First-principles data

Crystal, Space group, System, Theory, Remark, Result
gas-phase dissociation Ni(OH)(hfac)⁻ → Ni(hfac)⁻ + OH, -, hfac: hexafluoroacetylacetonato, ωB97M-V//ωB97X-D3(BJ), not checked against measurements; the double hybrid and the other functionals disagree; a ground state's spin is unsure, dissociation energy at 0 K 3.99 eV
a-InGaZnO4 model prepared by cooling at 3 K/ps, -, "O atom (bonded to 1 In, 1 Ga and 1 Zn at 1.85 to 2.10 Å), quenched, defect-free, sample ID 6", r²SCAN with semicore states, such values missed their lab check; a learned potential made the glass, quadrupole coupling C_Q of ¹⁷O 5.11 MHz
unsupported 6-cation-layer (111) slab cleaved from ferroelectric o-ZrO2 (Pca21), -, "polar axis c, with 1 × (OH⁻ added on the positive face and H⁺ added on the negative face), doped with 2 N for O and 1 O vacancy per 46 Å² cell, dopants in the outermost cation layer at the polarization's positive face", r²SCAN on r²SCAN+rVV10 geometries, not checked against measurements; includes a lasting rearrangement of the host; sensitive to the arrangement of H, change on doping in the vacuum-level step (polarization's positive face minus polarization's negative face) -0.23 eV
manganese substituting for copper at the coincidence interface between Al-terminated θ-CuAl2(001) and N-terminated WC-type TaN(0001), -, "most stable site, solute coverage 1 atom per 1.08 nm², 3:15 coincidence cell, 15° rotation, TaN strained 0.1% and -3.7%", r2SCAN, "an idealized interface, with no sites tried inside the TaN", shortest Mn-Cu distance from the solute 2.45 Å; shortest Mn-Al distance from the solute 2.56 Å; Hirshfeld magnetic moment of the Mn solute 3.16 μB; Voronoi volume of the Mn solute 14.3 Å³
bare monoclinic-phase HfO2 (-111) substrate, -, "C atom (in C2H6N; bonded to 3 H and N; one of 4 alike) of the adsorbed product of the step Hf(NMe2)3* → Hf(NMe2)2* + NMe2* (earlier: Hf(NMe2)4 dissociates at its bond to NMe2), surface coverage 0.76 nm⁻²", PBEsol ΔSCF on r²SCAN+rVV10 geometries, "its lab check passed, but had no case like this; the product may have lower forms", "core-level C 1s binding energy (from the vacuum level of the adsorbate-free surface, calibrated to one measured line) 290.17 eV"
ferroelectric Pca2_1 Hf0.5Zr0.5O2(111) film sandwiched between Ru(0001) electrodes under short-circuit conditions, -, "6 cation planes thick, ordered alloy, hcp Ru strained to fit the film, abrupt single-domain model, polarization counted from cubic fluorite, with V in place of all the outermost cations and 1/2 O added for each outermost cation at its top interface, polarized toward the top interface", HSE06 band edges on the r²SCAN+rVV10 line-up, this method missed its lab check; sensitive to spin; the film became distorted at an interface, electron barrier (interface that the polarization points away from) 2.33 eV; electron barrier (interface that the polarization points toward) 3.05 eV; hole barrier (interface that the polarization points away from) 3.41 eV; hole barrier (interface that the polarization points toward) 2.68 eV
SiH4 adsorbed on Si-terminated Mo3Si(110) precovered with 7.4 Br per nm², -, 1.35 nm² cell, optB88-vdW//rev-vdW-DF2, the same calculation in rev-vdW-DF2 missed its lab check on clean surfaces; it binds differently on the clean surface, change in adsorption energy from the clean surface (positive if weaker) 1.00 eV
glassy AlN, -, "reaction Al-N + H2S → Al-SH + H-N of one molecule with one Al-N bond, after reaction at a single typical 1.87 Å bond, target Al originally 4-fold coordinated by N, leaving N 3-fold by Al at 110° and 114° to the bond", r²SCAN+rVV10, a learned potential made the glass; other bonds change too; the molecule falls apart with no barrier; the attacked bond doesn't fully break, Bader charge of the attacked Al 2.42 e; Bader charge of the leaving N -2.02 e; Bader charge of the molecule's S -0.85 e; Bader charge of the transferred H 0.39 e
a-Al2O3 functionalized with OH at 7.2 groups/nm², -, "C atom (in a molecule with no bond to the surface; bonded to 2 F and 2 C; one of 4 alike) of intact adsorbed octafluorocyclobutane, surface coverage 0.90 nm⁻²", PBEsol ΔSCF on r²SCAN+rVV10 geometries, "its lab check passed, but had no case like this; one small patch, and a learned potential made the glass; the surface is metastable, as it has a lower form; a bond of the surface opens", "core-level C 1s binding energy (from the vacuum level of the adsorbate-free surface, calibrated to one measured line) 296.02 eV"
zinc-blende BN, -, "silicon incorporated on the boron sublattice adjacent to carbon incorporated on the nitrogen sublattice (SiB–CN), charge +1, spin 1/2, about C3v symmetry, nucleus: N with 4 B at 1.56 Å, 4.24 Å from the atom with the most spin, mean of 3 alike", HSE06, probably depends on the cell's size, isotropic ¹⁴N hyperfine coupling a 0.75 MHz; axial ¹⁴N hyperfine coupling b (A∥ = a + 2b) 1.02 MHz; quadrupole coupling eQVzz/h of ¹⁴N 0.18 MHz; field-gradient asymmetry η 0.06; net spin on the atom (in its Voronoi cell) 0.015 electrons; net s spin on the atom (in its PAW sphere) 0.001 electrons
second intermediate in the aqueous cleavage of the Si-N bond of SiF3-N(SiH3)2 (a cluster model of silicon nitride) by acetic acid, -, "3 further explicit waters, etchant at 1 mol/L, associative path; at this point: adduct", ωB97M-V/SMD//B3LYP-D4, -, Si-N Wiberg bond order (bond to the leaving group) 0.73; intrinsic atomic orbital charge on the central Si 1.96 e; intrinsic atomic orbital charge on the leaving N -1.33 e; Si-O Wiberg bond order (new bond) 0.66
α-quartz O2Si, "P3221, trigonal", "zirconium incorporated on the silicon sublattice adjacent to fluorine incorporated on the oxygen sublattice (ZrSi–FO), charge 0, spin 1/2, about C1 symmetry, nucleus: Si with 3 O at 1.61 to 1.62 Å and 1 F at 1.69 Å, 3.01 Å from the atom with the most spin", DD-PBE0 on HSE06 geometries, this charge is never the stable one, net spin on the atom (in its Voronoi cell) 0.167 electrons
interstitial hydrogen near the interface between amorphous SiO2 and monolayer MoS2, -, "0.4 Å inside 1L MoS2 from interface #1, 1 O neighbours at charge +1, 1 H neighbours at charge -1", HSE06+D3(BJ), one site in one model; includes a wider rearrangement of the stack; the defect moves or rebonds away from this site; its depth differs with its charge; this method missed its lab check; includes rebonding, mass-weighted displacement ΔQ between the charge states (+1/-1) 9.4 amu^½ Å
α-Ge, -, "substitutional cobalt (CoGe), at the measured lattice, charge 0, spin 1/2, about C3v symmetry, nucleus: Ge with 4 Ge at 2.45 Å, 6.18 Å from the atom with the most spin, mean of 3 alike", DD-PBE0 on HSE06 geometries, may be spin-contaminated; the isotropic part lacks core polarization, isotropic ⁷³Ge hyperfine coupling a -9.52 MHz; axial ⁷³Ge hyperfine coupling b (A∥ = a + 2b) 0.13 MHz
SiO2 on 4H-SiC(0001) and (000-1), -, "C vacancy (charge -2; 1.3 Å into the 4H-SiC from the interface at the Si face (0001) of 4H-SiC; nearest its centre are Si at 1.1 Å, Si at 1.9 Å and Si at 1.9 Å) in a stack", PBEsol on HSE06 geometries, atoms' shifts narrowly missed their lab check; one small model of the interface, initial-state Si 2p binding-energy shift caused by the defect (one atom 3.6 Å from the defect's centre) -0.71 eV
diamond cubic Si, "Fd-3m, cubic", "substitutional selenium adjacent to substitutional indium (SeSi–InSi), charge 0, spin 1/2, about C3v symmetry, nucleus: Si with 4 Si at 2.35 to 2.36 Å, 5.82 Å from the atom with the most spin, mean of 3 alike", HSE06, probably depends on the cell's size; the isotropic part lacks core polarization, principal ²⁹Si hyperfine value (smallest in size) -16.4 MHz; principal ²⁹Si hyperfine value (middle in size) -16.5 MHz; principal ²⁹Si hyperfine value (largest in size) -17.3 MHz
"Ge(GeH3)3-GeH3 as a germanium cluster model, Ge-Ge bond oxidized by H2O2(aq) with HCl(aq)", -, "3 extra waters included explicitly, relative to the preassociated etchant at 1 M, single-step oxidation path", ωB97M-V/C-PCM//B3LYP-D4, this method missed its lab check, Gibbs energy of the reactant complex relative to the separated reactants (25 °C) 45.2 kJ/mol; Gibbs energy of the product complex relative to the separated reactants (25 °C) -301.1 kJ/mol
amorphous 1:1:4 indium-gallium-zinc oxide, -, "Ga atom (bonded to 4 O; 3.72 Å from the defect) at an O vacancy holding one H (charge +1; as H on metal; the missing O was bonded to 1 Ga and 2 Zn; nearest metals Ga at 1.8 Å, Zn at 2.1 Å, Zn at 2.8 Å, Zn at 3.2 Å and Zn at 3.3 Å)", r2SCAN, such values missed their lab check; a learned potential made the glass, quadrupole coupling C_Q of ⁷¹Ga 19.9 MHz; field-gradient asymmetry η 0.50
SiO2/Si0.5Ge0.5(001) strained to Si, -, "Si dangling bond (backed by two Si and one Ge, a model of the Pb1 centre) near the interface, 1.0 Å into the Si0.5Ge0.5 from interface 1, total charge 0, reaction: Si• + HCl → Si-Cl + H", RPBE, one path at one site in one model; a route with other bond changes is lower; not checked against measurements, energy of the transition state relative to the neutral dangling bond alone and HCl in the gas 2.40 eV
clean rutile GeO2 (110) surface, -, "ordered monolayer of the amine C18H39N (R-NH2 → RNH2*, R = octadecyl), 2-molecule cell, 3.74 molecules/nm²", r²SCAN+rVV10 on rev-vdW-DF2 geometries, not checked against measurements; sensitive to the slab's thickness, "reaction energy per molecule (from the uncoated surface and the gas, negative if favourable) -3.18 eV"
the aqueous cleavage of the Si-C bond of Si(OH)3-CH3 (a cluster model of a low-k organosilicate) by acid hydrolysis with H3O⁺, -, "2 further explicit waters, etchant at 1 mol/L, dissociative path", PBE0-D3(BJ)/SMD//B3LYP-D4, "this method missed its lab check; the change with temperature is unreliable; probably too high, as the hydronium must stay beside the bond", "log10 of the Eyring rate per bond in s⁻¹ (80 °C, 1 mol/L of etchant) -11.7; log10 of the Eyring rate per bond in s⁻¹ (160 °C, 1 mol/L of etchant) -8.6"
layered hexagonal (held flat) AlN with Be on 4.17% of the cation sites and Ge on 4.17% of the cation sites, -, "stress-free, one quasi-random Al44Be2Ge2N48 cell", r2SCAN, not checked against measurements, lattice constant a 3.274 Å; lattice constant c 4.176 Å
a-In-Zn-O (cation ratio In:Zn = 1:1), -, "O atom (bonded to 3 In and 2 Zn at 2.06 to 2.29 Å), quenched, defect-free, sample ID 6", LAK on r²SCAN geometries, such values missed their lab check; a learned potential made the glass, quadrupole coupling C_Q of ¹⁷O 1.06 MHz
Cu(111) (clean surface), -, "C atom (bonded to 2 H, C and Si) of intact adsorbed (3-aminopropyl)triethoxysilane, surface coverage 0.67 nm⁻²", r²SCAN+rVV10, -, bond length C-H 1.10 Å; bond length C-C 1.53 Å; bond length C-Si 1.85 Å; height above the adsorbate-free surface's top heavy atom 3.6 Å
wurtzite CdSe (P63mc) with In on 2.78% of the Cd sites (4.9×10²⁰ cm⁻³), -, "periodic array of neutral dopants, at the undoped r2SCAN+rVV10 lattice, no spin-orbit coupling", r2SCAN, not checked against measurements, shift of the valence band edge on doping (aligned at the host's cores) -0.030 eV; spectral weight kept by the valence band edge 97 %; share of the valence band edge on In 0.1 %; shift of the conduction band edge on doping (aligned at the host's cores) -0.099 eV; spectral weight kept by the conduction band edge 97 %; share of the conduction band edge on In 5.5 %
aqueous-phase scission of the yttrium–oxygen bond in YCl2(H2O)-OY(OH)2(H2O) (a molecular model for Y2O3) by H2O2 (whose oxygen–oxygen bond stays intact), -, "3 added explicit waters, c(etchant) = 1 mol/L, via initial addition of the new group to the metal", r²SCAN-D4/SMD//B3LYP-D4, "this method missed its lab check; includes the metal's uptake of water; the metal may hold too few waters; forms with a further bridge, which can be much lower, were left out", "Gibbs energy of the first transition state relative to the separated reactants (Y-O forms, 25 °C) -85.6 kJ/mol; Gibbs energy of the second intermediate relative to the separated reactants (with the bond whole and a new group other than water on the metal, 25 °C) -123.6 kJ/mol; Gibbs energy of the third transition state relative to the separated reactants (Y-O breaks and H transfer, 25 °C) -89.7 kJ/mol; Gibbs energy of the product complex relative to the separated reactants (25 °C) -94.7 kJ/mol"
the reaction MoOF4* + H* → MoOF3* + HF* on Mo(110) precovered with 10.7 H per nm², -, 1.12 nm² cell, harmonic transition-state theory on rev-vdW-DF2, "this method missed its lab check on clean surfaces' barriers; the barrier may be too high, as the path starts above the reactants' lowest state; the barrier may be too low, as DFT didn't follow the whole path; may be too fast, as any rise to the separated fragments isn't counted", "log10 of the forward rate constant in s⁻¹ (200 °C, per site at unit coverages) -3.9; log10 of the forward rate constant in s⁻¹ (300 °C, per site at unit coverages) -0.9; log10 of the forward rate constant in s⁻¹ (400 °C, per site at unit coverages) 1.3"
individual Fe atom on an uncovered GaN(10-10) substrate, -, -, transition-state theory on PBEsol with r²SCAN+rVV10's prefactor, "the same calculation in r2SCAN+rVV10 missed its lab check on barriers; the adatom is metastable, as it's lower once it enters or rearranges the surface", rate per path of hopping in the second easiest direction (25 °C) 6.8e-11 s⁻¹; rate per path of hopping in the second easiest direction (100 °C) 2.8e-06 s⁻¹; rate per path of hopping in the second easiest direction (250 °C) 0.50 s⁻¹; rate per path of hopping in the second easiest direction (400 °C) 420 s⁻¹
a Si vacancy with added 3 H near the interface of Si3N4 on Si(001), -, 3.8 Å into the Si from interface 1, HSE06, one site in one model; includes a wider rearrangement of the stack; not checked against measurements, binding energy (positive if bound) relative to 3 separate atoms of interstitial H 8.5 Å into the Si (Fermi level at the VBM of Si) 4.31 eV
O vacancy in the vicinity of the a-SiO2/a-Al2O3 interface, -, "1.2 Å into the amorphous Al2O3 from interface 2, total charge +1, reaction: H in the O vacancy → the vacancy + H on a nearby anion", r²SCAN + harmonic transition-state theory, "one path at one site in one model; may include a change elsewhere in the stack; more than one step, with one saddle converged; only H's modes are counted; no tunnelling; not checked against measurements", "kinetic isotope effect on the forward rate, hydrogen over deuterium (at 125 °C) 2.1; kinetic isotope effect on the forward rate, hydrogen over deuterium (at 400 °C) 1.7; kinetic isotope effect on the reverse rate, hydrogen over deuterium (at 125 °C) 3.8; kinetic isotope effect on the reverse rate, hydrogen over deuterium (at 400 °C) 2.4"
a-In-Zn-O (cation ratio In:Zn = 5:1), -, "O atom (neighbours Zn at 1.95 Å (which has 5 O), Zn at 2.04 Å (5 O), In at 2.18 Å (5 O), In at 2.24 Å (6 O)), sample from quench run 5, no defects, structurally rearranged to lower energy, line broadening of 1 eV, absolute energy scale set by the measured peak of ZnO", r²SCAN with half a core hole, not checked against measurements; a learned potential made the glass, peak cross-section of the O K-edge absorption (1st of 3 peaks) 1.31 Mb; peak cross-section of the O K-edge absorption (2nd of 3 peaks) 1.11 Mb; peak cross-section of the O K-edge absorption (3rd of 3 peaks) 0.41 Mb
wurtzite Al0.67Sc0.33N(0001) capacitor with short-circuited Mo(110) electrodes, -, "8 cation planes thick, ordered alloy with zigzag chains of the rarer cation, bcc Mo strained to fit the film, single domain, with Ti in place of the metal of the electrode's first plane at its top interface, polarized away from the top interface", r²SCAN+rVV10, not checked against measurements, out-of-plane zero-field polarization of the structure in the film's middle (counted from the layered hexagonal structure) 111.7 μC/cm²; electric displacement field in the film's middle 114.6 μC/cm²; out-of-plane strain in the film's middle (relative to the bulk at the same in-plane lattice) 0.7 %; mean out-of-plane polar cation-anion offset in the bulk 0.50 Å